DFT results

We ran PBEsol on r2SCAN geometries on boron-site germanium in tantalum diboride (P6/mmm) (remark: not checked against measurements) and found that its heat of solution of germanium (references: bulk Ge and bulk B) is 5.18 eV.

We ran r2SCAN+rVV10 on rescaled r2SCAN geometries on Cl at a vacancy trap on the Ta sublattice of AlCTa<sub>2</sub> (P6<sub>3</sub>/mmc) (Cl coordination: 3 Al + 1 Ta, vacancy E<sub>f</sub> included, Cl ref.: HCl with H<sub>2</sub> evolved, Ta ref.: pure element) (remark: not checked against measurements) and found that its heat of solution without zero-point correction is 4.70 eV and its zero-point-corrected dissolution energy (zero-point term from r²SCAN) is 4.70 eV.

When silicon-site scandium in cobalt disilicide (Fm-3m) (element-rich limits at μ<sub>i</sub> = μ<sub>i</sub>(pure element) or where a vacancy formation energy reaches zero, other compounds neglected) is calculated with PBEsol on r2SCAN geometries (remark: not checked against measurements), the solution energy of Sc under Co-rich conditions, relative to bulk Sc is -0.16 eV and the solution energy of Sc under Si-rich conditions, relative to bulk Sc is 0.71 eV.

When niobium-site copper in niobium trialuminide (I4/mmm) (element-rich limits at μ<sub>i</sub> = μ<sub>i</sub>(pure element) or where a vacancy formation energy reaches zero, other compounds neglected) is calculated with optB86b-vdW on r2SCAN geometries (remark: not checked against measurements), the solution energy of Cu under Nb-rich conditions, relative to bulk Cu is 2.23 eV and the solution energy of Cu under Al-rich conditions, relative to bulk Cu is 0.55 eV.

We ran optB86b-vdW on r2SCAN geometries on Ca on Ta's site in Ta2C (P-3m1) (remark: not checked against measurements) and found that its heat of solution of calcium (references: bulk Ca and bulk Ta) is 3.31 eV.

When nitrogen-site iron in molybdenum mononitride (Pnma) (element-rich limits at μ<sub>i</sub> = μ<sub>i</sub>(pure element) or where a vacancy formation energy reaches zero, other compounds neglected) is calculated with r²SCAN (remark: not checked against measurements; the perfect host can distort, which makes this less sure), the solution energy of Fe under Mo-rich conditions, relative to bulk Fe is 4.72 eV and the solution energy of Fe under N-rich conditions, relative to bulk Fe is 5.75 eV.

When an interstitial argon atom in ruthenium dioxide (P4<sub>2</sub>/mnm) (most stable interstitial site, Ar with 7 O + 1 Ru neighbours, Ru host atoms relaxed away from ideal sites, relative to a free Ar atom) is calculated with r²SCAN (remark: not checked against measurements; run without spin, though r2SCAN would give the crystal moments; the small cell strains the interstitial, raising its energy), the heat of solution without zero-point correction is 8.67 eV and the ZPE-corrected solution energy is 8.73 eV.

When an interstitial bromine atom in titanium aluminide (P4/mmm) (preferred site, Br with 2 Al and 4 Ti as neighbors, host Al displaced from regular lattice positions, HBr as Br source and H<sub>2</sub> as by-product) is calculated with RPBE on rescaled r2SCAN geometries (remark: not checked against measurements; run without spin, though r2SCAN would give the crystal moments), the heat of solution without zero-point correction is 4.43 eV and the zero-point-corrected dissolution energy (zero-point term from r²SCAN) is 4.45 eV.

We ran RPBE on rescaled r2SCAN geometries on an interstitial boron atom in tantalum disilicide (P6<sub>2</sub>22) (energetically preferred site, surrounded by 4 Si and 4 Ta, B chemical potential from rhombohedral α-B) (remark: not checked against measurements) and found that its heat of solution without zero-point correction is 1.60 eV.

We ran r²SCAN on silicon-site titanium in ruthenium monosilicide (Pm-3m) (element-rich limits at μ<sub>i</sub> = μ<sub>i</sub>(pure element) or where a vacancy formation energy reaches zero, other compounds neglected) (remark: not checked against measurements) and found that its solution energy of Ti under Ru-rich conditions, relative to bulk Ti is -1.37 eV and its solution energy of Ti under Si-rich conditions, relative to bulk Ti is -1.10 eV.

When niobium-site indium in niobium carbide (Fm-3m) is calculated with PBEsol on r2SCAN geometries (remark: not checked against measurements; the ideal crystal is unstable in this method), the heat of solution of indium (references: bulk In and bulk Nb) is 5.16 eV.

We ran optB86b-vdW on r2SCAN geometries on an interstitial indium atom in trinickel silicide (Pm-3m) (remark: not checked against measurements; a lower, disordered structure isn't counted; it pushes an atom of Ni off its site) and found that its dissolution energy of In, referenced to bulk In is 4.72 eV.

We ran PBEsol on r2SCAN geometries on titanium-site gallium in AlCTi<sub>2</sub> (P6<sub>3</sub>/mmc) (remark: not checked against measurements) and found that its heat of solution of gallium (references: bulk Ga and bulk Ti) is 2.93 eV.

When tantalum-site chromium in N<sub>6</sub>Ta<sub>5</sub> (P6<sub>3</sub>/mcm) (energetically preferred site among the inequivalent ones) is calculated with optB86b-vdW on r2SCAN geometries (remark: not checked against measurements), the heat of solution of chromium (references: bulk Cr and bulk Ta) is 0.88 eV.

When an extra Ni atom in organosilicate glass (SiCOH) with CH2 as a quarter of its bridges (charge +2, Fermi level at mid-gap, mean over cells' lowest sites) is calculated with PBEsol on r2SCAN geometries (remark: not checked against measurements; the glass is a bond-switching model), the E<sub>sol</sub> (ref. bulk Ni) is 6.09 eV and the solution energy relative to an isolated Ni atom is 0.63 eV.

When one Ne atom in a-InGaZnO<sub>4</sub> (most favorable site in one cell, center to nearest glass atom 2.53 Å before insertion, shortest contact after insertion 2.62 Å for Ne–O) is calculated with r2SCAN on r2SCAN+rVV10 geometries (remark: not checked against measurements; a learned potential made the glass), the solution energy (relative to the free gas, negative if bound) is 0.17 eV.

We ran r2SCAN+rVV10 on r2SCAN geometries on Mo interstitial in a-TeO<sub>2</sub> (in charge state +3, E<sub>F</sub> = (E<sub>VBM</sub> + E<sub>CBM</sub>)/2, averaged over the most favourable site per cell) (remark: not checked against measurements; a learned potential made the glass) and found that its E<sub>sol</sub> (ref. bulk Mo) is -1.30 eV and its solution energy relative to an isolated Mo atom is -7.29 eV.

We ran r2SCAN+rVV10 on rescaled r2SCAN geometries on C at a vacancy trap on the Hf sublattice of hafnium nitride (Fm-3m) (C coordinated to 1 N, host N displaced off-site, vacancy formation energy included, C referenced to diamond and removed Hf to elemental Hf) (remark: not checked against measurements) and found that its heat of solution without zero-point correction is 4.89 eV.

We ran r²SCAN on carbon-site palladium in ditungsten carbide (P-31m) (energetically preferred site among the inequivalent ones) (remark: not checked against measurements) and found that its Pd impurity formation energy, referenced to bulk Pd and diamond is 4.86 eV.

We ran PBEsol on r2SCAN geometries on interstitial Cd in Ti3SiC2 (P63/mmc) (remark: not checked against measurements; it pushes an atom of Si off its site) and found that its dissolution energy of Cd, referenced to bulk Cd is 2.36 eV.

We ran DD-PBE0 on r2SCAN geometries on an extra Zn atom in amorphous Zr2Al2O7 (charge +2, Fermi level at mid-gap, mean over cells' lowest sites) (remark: not checked against measurements; a learned potential made the glass) and found that its solution energy relative to an isolated Zn atom is -1.73 eV.

We ran PBEsol on r2SCAN geometries on an interstitial tantalum atom in palladium silicide (P-62m) (remark: not checked against measurements) and found that its dissolution energy of Ta, referenced to bulk Ta is 1.52 eV.

When Ir interstitial in a-La<sub>2</sub>Si<sub>2</sub>O<sub>7</sub> (in charge state -1, E<sub>F</sub> = (E<sub>VBM</sub> + E<sub>CBM</sub>)/2, averaged over the most favourable site per cell) is calculated with DD-PBE0 on r2SCAN geometries (remark: not checked against measurements; a learned potential made the glass), the solution energy relative to an isolated Ir atom is -2.04 eV.

When an interstitial sulfur atom in AlSc (Pm-3m) (S absorbed from S<sub>2</sub> gas into its preferred site, coordinated to 2 Al and 4 Sc) is calculated with r2SCAN+rVV10 on rescaled r2SCAN geometries (remark: not checked against measurements), the heat of solution without zero-point correction is -1.22 eV and the zero-point-corrected dissolution energy (zero-point term from r²SCAN) is -1.18 eV.